* scission of CH2OH* into HCHO* and H* on γ-TiAl(110) terminated by Al: optB88-vdW//rev-vdW-DF2 (remark: the same calculation in rev-vdW-DF2 missed its lab check) activation barrier from the adsorbed reactant 0.53 eV
* (Ca, Hf) co-doped layered hexagonal AlN with 12.5% Ca and 12.5% Hf on the cation sites, layers held flat, stress-free, one quasi-random Al36Ca6Hf6N48 cell: DFT-LDA (remark: not checked against measurements) energy relative to the wurtzite phase 120.5 meV per formula unit
* amorphous indium gallium zinc oxide with an atomic ratio of In:Ga:Zn = 5:1:3, In atom (neighbours O at 2.10, 2.18, 2.19, 2.20, 2.24 and 2.35 Å; nearest metal In at 3.12 Å; 2.69 Å from the defect) at interstitial H (charge 0; as H on metal; nearest metals Zn at 1.8 Å, In at 2.0 Å, In at 2.7 Å, Zn at 2.9 Å and Zn at 3.6 Å): r²SCAN (remark: a learned potential made the glass; the structure isn't a minimum in HSE06; this form is never the stable one in HSE06) net s spin on the atom (in its PAW sphere) -0.002 electrons, net p spin on the atom (in its PAW sphere) -0.002 electrons, net d spin on the atom (in its PAW sphere) 0.000 electrons
* polar o-Hf0.5Zr0.5O2 co-doped on the cation sublattice with La (6.25%) and Ta (6.25%), (001) film at 0% biaxial strain, one quasi-random Hf14Zr14La2Ta2O64 cell, single domain, axis 1 the long one and 3 along the polarization as counted from fluorite: DFT-LDA (remark: not checked against measurements) elastic constant C44 86 GPa, elastic constant C55 87 GPa, elastic constant C66 126 GPa
* 180° domain wall on (010) in ferroelectric orthorhombic Pca2_1 Hf0.5Zr0.5O2 with Sr substituted for Hf at the wall, with the tetragonal pattern reversed and the polar layers in register, which is locally Pbca, cations ordered in planes that alternate along c, charge -2, defect at (0, 0, 0) of the non-polar parent's cell, one defect per 53 Å² of wall, wall moving with oxygen crossing the cation plane: LDA on r2SCAN+rVV10 geometries (remark: not checked against measurements) barrier for the same area of wall without the defect 0.766 eV
* cleavage of the Si–C bond in Si(OH)3-CH2SiH3 (model cluster for SiC or SiCO) by aqueous HF2⁻, no further explicit waters, etchant at 1 mol/L, associative path: B3LYP-D4/C-PCM (remark: this method missed its lab check; B3LYP-D4 and ωB97M-V disagree, so the saddle may be misplaced; with so few waters the separated reactants lie too high, so the etchant seems too reactive) Gibbs energy rise at 25 °C (between the two points that set ωB97M-V's barrier) 152.9 kJ/mol
* pristine rutile TiO2(110), etch step HF(g) → F (on 1 Ti) + H (on 1 O) (HF splitting its H-F bond, starting over Ti and O), 1.15 nm² cell: r2SCAN+rVV10 (remark: not checked against measurements; no saddle was found; sensitive to the slab's thickness) activation barrier (from the start of the path) 0.00 eV
* an extra Y atom in hydrogenated amorphous silicon nitride (SiN:H) with 20% H, mean over cells' lowest sites: r²SCAN (remark: not checked against measurements; the glass is a bond-switching model) transition level above valence band (+3/+1) 1.01 eV